DFT results

compound  symmetry  method  result
VMgSrF₆  P3̄1c, trigonal  r²SCAN+U  rms displacement of Sr along c at 298 K 0.082 Å; r.m.s. amplitude of thermal vibration of Sr transverse to the c-axis at T = 298 K 0.099 Å; rms displacement of Mg along c at 298 K 0.106 Å; r.m.s. amplitude of thermal vibration of Mg transverse to the c-axis at T = 298 K 0.088 Å; rms displacement of V along c at 298 K 0.102 Å; r.m.s. amplitude of thermal vibration of V transverse to the c-axis at T = 298 K 0.084 Å
Zr₂LaF₁₁  Ibam, orthorhombic  DFT (r2SCAN)  square root of the a-axis mean-square displacement of La at 298 K 0.073 Å; square root of the b-axis mean-square displacement of La at 298 K 0.072 Å; rms displacement of La along c at 298 K 0.070 Å; square root of the a-axis mean-square displacement of Zr at 298 K 0.058 Å; square root of the b-axis mean-square displacement of Zr at 298 K 0.063 Å; rms displacement of Zr along c at 298 K 0.086 Å
ordered Ba₀.₂Sr₀.₄Ca₀.₄F₂  I4/mmm, tetragonal  DFT (r2SCAN)  rms displacement of Ba along c at 298 K 0.080 Å; r.m.s. amplitude of thermal vibration of Ba transverse to the c-axis at T = 298 K 0.085 Å; rms displacement of Sr along c at 298 K 0.081 Å; r.m.s. amplitude of thermal vibration of Sr transverse to the c-axis at T = 298 K 0.081 Å; rms displacement of Ca along c at 298 K 0.087 Å; r.m.s. amplitude of thermal vibration of Ca transverse to the c-axis at T = 298 K 0.088 Å
La3BeAlS7  P63  DFT (r2SCAN)  rms displacement of S along c at 298 K 0.094 Å; r.m.s. amplitude of thermal vibration of S transverse to the c-axis at T = 298 K 0.093 Å
perovskite ZrBaS₃  Pnma, orthorhombic  r²SCAN+rVV10  square root of the a-axis mean-square displacement of S at 298 K 0.111 Å; square root of the b-axis mean-square displacement of S at 298 K 0.108 Å; rms displacement of S along c at 298 K 0.109 Å
RbBrO₄  Pnma, orthorhombic  DFT (r2SCAN)  square root of the a-axis mean-square displacement of Rb at 298 K 0.161 Å; square root of the b-axis mean-square displacement of Rb at 298 K 0.200 Å; rms displacement of Rb along c at 298 K 0.170 Å; square root of the a-axis mean-square displacement of Br at 298 K 0.159 Å; square root of the b-axis mean-square displacement of Br at 298 K 0.171 Å; rms displacement of Br along c at 298 K 0.147 Å
CsHgAsS3  P21/c  r²SCAN+rVV10  square root of the a-axis mean-square displacement of Cs at 298 K 0.159 Å; square root of the b-axis mean-square displacement of Cs at 298 K 0.198 Å; rms displacement of Cs along c at 298 K 0.166 Å; square root of the a-axis mean-square displacement of Hg at 298 K 0.156 Å; square root of the b-axis mean-square displacement of Hg at 298 K 0.148 Å; rms displacement of Hg along c at 298 K 0.166 Å
Mo₂NiBaO₈  R3̄, rhombohedral  r²SCAN+U  rms displacement of Ba along c at 298 K 0.134 Å; r.m.s. amplitude of thermal vibration of Ba transverse to the c-axis at T = 298 K 0.118 Å; rms displacement of Ni along c at 298 K 0.101 Å; r.m.s. amplitude of thermal vibration of Ni transverse to the c-axis at T = 298 K 0.081 Å; rms displacement of Mo along c at 298 K 0.092 Å; r.m.s. amplitude of thermal vibration of Mo transverse to the c-axis at T = 298 K 0.084 Å